Calculated properties

DFT (r2SCAN) gives BiO$_{2}$(110) in C2/c (top layer half a plane of Bi, then O) a surface formation energy of 0.65 J m⁻². r²SCAN+U predicts that LuMoO$_{4}$(010) in C2/c (top layer 2 O, then Lu) has a surface formation energy of 0.88 J m⁻². r²SCAN+U gives NiPdO$_{3}$(0001) in R-3 (top layer Ni, then 3 O) a surface formation energy of 0.98 J m⁻². DFT (r2SCAN) gives the (101) face of reidite (ZrSiO$_{4}$) in I4$_{1}$/a (top layer O, then Si, O, O and ZrO) a surface formation energy of 1.69 J m⁻².